Calculated properties

Q: What does vdW-DF-cx give for a film, in (001) orientation, of AlNi4 (ca. 7 Å thick, outermost aluminum exchanged for indium)?
A: The calculated band-gap energy is 0.0 eV.